Computed values

compound  space group  case  theory  remark  result
HfRuCoSi  F-43m  -  HSEsol  -  net magnetic moment 0.25 μB/atom
trigonal AlLiRbCsH6  P3m1  -  r2SCAN  -  volume 15.5 Å³/atom
FrCdCl3  P63/mmc  -  r²SCAN+SOC  doubtful  hole mass (harmonic mean over directions) 1.548 m_e
ZnTl2SnSb4  I-42m  -  MACE-MPA-0 (machine-learned potential)  -  elastic constant C44 17.62 GPa; Poisson's ratio (Hill average) 0.361; longitudinal speed of sound in a polycrystal 3.019 km/s; transverse speed of sound in a polycrystal 1.407 km/s; elastic Debye temperature 144.1 K
trigonal Al4Ga4TeSe7  P3m1  -  optPBE-vdW  -  formation energy -0.66 eV/atom
rhombohedral Al3GaBAs5  R3m  biaxially strained by -2.25% in the (0001) plane, cell otherwise fixed  HSE06  -  calculated band gap 1.05 eV
Ga4P2AsSb  P3m1  -1% uniaxial strain along [1-100]  r2SCAN  without LO-TO splitting  highest zone-center phonon frequency 368 cm-1
orthorhombic Zn6SeSTe4  I222  under biaxial strain of -0.8% in the (010) plane  HSE06  -  lattice constant a 4.222 Å; lattice constant b 7.157 Å; lattice constant c 18.73 Å; density 5.948 g/cm³; mean distance to the nearest neighbour 2.558 Å; shortest distance from S to its first shell of neighbours 2.448 Å
Ga3AlAsSb3  Pmm2  -  mBEEF  -  volume 27.5 Å³/atom
monoclinic zirconium titanium silicide ZrTi3Si4  Cm  uniaxially strained by -2% along [100]  WC  -  volume 15.3 Å³/atom
rhombohedral Zr2IrNi3 intermetallic  R-3m  -  LAK  -  density of states within about 0.2 eV of the Fermi level 0.774 states/eV per atom
tetragonal Sc6PtAuIn4 intermetallic  I4/mmm  -  HSE06  -  density of states within about 0.4 eV of the Fermi level 0.470 states/eV per atom
MgYPdRh  F-43m  -  PET-OMAD-S (machine-learned potential)  -  bulk modulus 106 GPa
tetragonal lanthanum ruthenium indium carbide LaRu2In2C  P4/mmm  -  PET-OMAD-S (machine-learned potential)  -  elastic constant C44 74.24 GPa; Poisson's ratio (Hill average) 0.261; longitudinal speed of sound in a polycrystal 5.159 km/s; transverse speed of sound in a polycrystal 2.934 km/s; elastic Debye temperature 371.4 K
orthorhombic WNi2 intermetallic  Cmcm  -  r2SCAN  -  density of states within about 0.2 eV of the Fermi level 0.414 states/eV per atom; Drude plasma energy (mean over directions) 3.346 eV; resistivity times mean free path, ρλ (mean over directions) 16.82 10⁻¹⁶ Ω m²
orthorhombic RhCoIr2Ba2B4  C222  -  vdW-DF-cx  -  formation energy -0.49 eV/atom
monoclinic tin cadmium sulfide Sn5CdS6  C2/m  in the unit cell of Pb5CdS6  GW (G0W0@r²SCAN)  -  calculated band gap 0.69 eV
tetragonal Y3Pd2Al intermetallic  P4/mmm  -  PBEsol+DMFT  -  largest lasting moment of a d shell in the paramagnet 0.010 μB; largest instantaneous moment of a d shell 0.747 μB; mass enhancement of the quasiparticles 1.005
rhombohedral ZnSc2GeO6  R-3  -  HSE06  -  density 4.976 g/cm³; mean distance to the nearest neighbour 1.948 Å; lattice constant a 5.282 Å; lattice constant c 13.42 Å; mean distance from the Sc site to its 3 nearest neighbours 2.037 Å
TaW5  Cmmm  -  vdW-DF3-opt1  -  density of states within about 0.2 eV of the Fermi level 0.392 states/eV per atom
tetragonal VPdPt2 intermetallic  P4/mmm  -  optB86b-vdW+SOC  -  density of states within about 0.4 eV of the Fermi level 1.045 states/eV per atom; largest spin moment on one atom 1.326 μB; largest orbital moment on one atom, in size 0.042 μB
monoclinic ScSb2SeS3Br  Cm  -  PBEsol  -  static dielectric constant 41.2
tetragonal rubidium potassium tin antimonide RbKSn2Sb2  P4mm  -  vdW-DF-cx  -  density of states within about 0.2 eV of the Fermi level 0.433 states/eV per atom
tetragonal NaBHfO4  I-4  -  HISS  -  elastic constant C13 33.73 GPa; elastic constant C33 103.3 GPa; elastic constant C44 23.69 GPa; Poisson's ratio (Hill average) 0.266; longitudinal speed of sound in a polycrystal 4.615 km/s; transverse speed of sound in a polycrystal 2.607 km/s